Computed values

rVV10 gives Sn2NbTe6 in C2/m a crystallographic density D_x of 6.186 g/cm^3, an average distance from each atom to its closest neighbor of 2.920 Å, an a of 18.66 Å, a b-axis lattice constant of 4.009 Å, a c of 7.944 Å and a β angle of the conventional unit cell of 98.00 deg.

r²SCAN gives Au5Mo in Cmmm (remark: not the ground state) a crystallographic density D_x of 17.00 g/cm^3, an average distance from each atom to its closest neighbor of 2.845 Å, an a of 4.289 Å, a b-axis lattice constant of 12.14 Å, a c of 4.054 Å and an Au-site bond length averaged over the 12 nearest neighbours of 2.924 Å.

HSE06+D3 gives Ge4H6Cl10Si4 in P-1 a crystallographic density D_x of 2.134 g/cm^3, an average distance from each atom to its closest neighbor of 1.826 Å, an a of 6.417 Å, a b-axis lattice constant of 9.106 Å, a c of 10.24 Å and a mean radius of the first coordination shell around the germanium site of 1.526 Å.

r²SCAN gives Ni3PtBa2 in R-3m a crystallographic density D_x of 9.541 g/cm^3, an average distance from each atom to its closest neighbor of 2.843 Å, an a of 5.450 Å, a c of 13.11 Å and a Ba-site bond length averaged over the 16 nearest neighbours of 3.212 Å.

HSE gives Mg2CaP2 in I4/mmm a crystallographic density D_x of 2.344 g/cm^3, an average distance from each atom to its closest neighbor of 2.712 Å, an a of 4.076 Å, a c of 12.85 Å and a Ca-site bond length averaged over the 20 nearest neighbours of 3.668 Å.

r²SCAN gives LaAl2Si2 in P4/mmm a crystallographic density D_x of 4.289 g/cm^3, an average distance from each atom to its closest neighbor of 2.623 Å, an a of 4.252 Å, a c of 5.334 Å and an Al-site bond length averaged over the 8 nearest neighbours of 2.802 Å.

HSE predicts that Nb2Ta2SrO11 in Cm has a crystallographic density D_x of 5.353 g/cm^3, an average distance from each atom to its closest neighbor of 1.893 Å, an a of 9.747 Å, a b-axis lattice constant of 5.762 Å, a c of 9.498 Å and a β angle of the conventional unit cell of 109.3 deg.

r²SCAN gives Zn4CuAu in C2/m a crystallographic density D_x of 10.30 g/cm^3, an average distance from each atom to its closest neighbor of 2.624 Å, an a of 8.816 Å, a b-axis lattice constant of 3.519 Å, a c of 5.729 Å and a β angle of the conventional unit cell of 108.7 deg.

r²SCAN gives Pb2STe in C2/m a crystallographic density D_x of 7.808 g/cm^3, an average distance from each atom to its closest neighbor of 3.060 Å, an a of 14.75 Å, a b-axis lattice constant of 4.415 Å, a c of 7.602 Å and a β angle of the conventional unit cell of 99.47 deg.

GGA-PBEsol gives Pd2CoMo in P4/mmm a crystallographic density D_x of 11.25 g/cm^3, an average distance from each atom to its closest neighbor of 2.637 Å, an a of 3.729 Å, a c of 3.903 Å and a Pd-site bond length averaged over the 12 nearest neighbours of 2.678 Å.

r²SCAN predicts that Zn3HgS2Te2 in R3m has a crystallographic density D_x of 5.852 g/cm^3, an average distance from each atom to its closest neighbor of 2.466 Å, an a of 4.134 Å and a Hg-site bond length averaged over the 4 nearest neighbours of 2.764 Å.

r²SCAN predicts that In8P3Sb5 in Cm (Cm order with 46% unlike pairs) has a crystallographic density D_x of 5.344 g/cm^3, an average distance from each atom to its closest neighbor of 2.663 Å, an a of 14.82 Å, a b-axis lattice constant of 4.463 Å, a c of 15.46 Å and a β angle of the conventional unit cell of 100.1 deg.

GGA-PBEsol gives ZrNiAl-type SnAgEr a crystallographic density D_x of 9.510 g/cm^3, an average distance from each atom to its closest neighbor of 2.922 Å and a Sn-site bond length averaged over the 9 nearest neighbours of 2.997 Å.

r²SCAN gives Co7Cu5 in P3m1 a crystallographic density D_x of 9.123 g/cm^3, an average distance from each atom to its closest neighbor of 2.467 Å, an a of 2.485 Å, a c of 24.85 Å and a Cu-site bond length averaged over the 12 nearest neighbours of 2.518 Å.

r²SCAN gives Mg2CaCs2Te4 in C2/m a crystallographic density D_x of 4.134 g/cm^3, an average distance from each atom to its closest neighbor of 3.067 Å, an a of 17.50 Å, a b-axis lattice constant of 4.639 Å, a c of 9.010 Å and a β angle of the conventional unit cell of 108.2 deg.

r²SCAN predicts that Ni3FeTi4 in P4/mmm has a crystallographic density D_x of 6.658 g/cm^3, an average distance from each atom to its closest neighbor of 2.570 Å, an a of 2.951 Å, a c of 12.12 Å and a Ni-site bond length averaged over the 12 nearest neighbours of 2.709 Å.

r²SCAN+rVV10 gives Bi2Sc2Rb2S in I4/mmm a crystallographic density D_x of 5.174 g/cm^3, an average distance from each atom to its closest neighbor of 2.924 Å, an a of 4.960 Å, a c of 18.55 Å and a Rb-site bond length averaged over the 5 nearest neighbours of 3.679 Å.

r²SCAN predicts that Al2Ag5 in I4/mmm (at 2.5 GPa) has a crystallographic density D_x of 8.711 g/cm^3, an average distance from each atom to its closest neighbor of 2.716 Å, a shortest bond length from Al to its first coordination sphere of 2.692 Å, a maximum first-shell bond length around aluminum of 2.704 Å and a relative volume variation of -2.225 %.

r²SCAN gives MgYPd in P63/mmc a crystallographic density D_x of 5.629 g/cm^3, an average distance from each atom to its closest neighbor of 2.901 Å, an a of 5.079 Å, a c of 5.801 Å and a minimum nearest-neighbour distance for Pd of 2.901 Å.

r²SCAN predicts that Al5N3P2 in I4/mmm has a crystallographic density D_x of 3.356 g/cm^3, an average distance from each atom to its closest neighbor of 2.029 Å, an a of 3.170 Å, a c of 23.53 Å and a P-site bond length averaged over the 4 nearest neighbours of 2.296 Å.

r²SCAN gives Zn2Rh3Sc3Mg in Amm2 a crystallographic density D_x of 6.417 g/cm^3, an average distance from each atom to its closest neighbor of 2.617 Å, an a of 3.686 Å, a b-axis lattice constant of 12.13 Å, a c of 6.929 Å and a Sc-site bond length averaged over the 11 nearest neighbours of 2.948 Å.

GGA-PBEsol gives MoNb2AlC3 in R3m a crystallographic density D_x of 7.114 g/cm^3, an average distance from each atom to its closest neighbor of 2.116 Å, an a of 3.098 Å, a c of 29.05 Å and a Mo-site bond length averaged over the 3 nearest neighbours of 2.050 Å.

GGA-PBEsol gives zirconium diselenide (ZrSe2) in P4/nmm a crystallographic density D_x of 6.582 g/cm^3, an average distance from each atom to its closest neighbor of 2.720 Å, an a of 4.216 Å, a c of 7.072 Å and a Zr-site bond length averaged over the 9 nearest neighbours of 2.897 Å. Experiment gives ZrSe2 (P-3m1) a density of 5.47 g/cm³.

r²SCAN gives AgCu2PTe4 in Ama2 a crystallographic density D_x of 5.983 g/cm^3, an average distance from each atom to its closest neighbor of 2.570 Å, an a of 9.356 Å, a b-axis lattice constant of 8.336 Å and a c of 11.05 Å.